Computed values

compound; symmetry; case; method; volume [Å3/atom]
CaSnPbCl6; P312; +2.4% biaxial strain in the (0001) plane; PBEsol; 29.3
Zr3PbBa2O9; P4/mmm, no. 123; at p = 5 GPa; PET-MAD-S 1.6 (machine-learned potential); 14.3
Nb7Co6; R-3m; -0.5% uniaxial strain along [0001]; PBEsol; 13.8
Zr3SrBa2O9; P4/mmm, no. 123; -; PBEsol; 14.5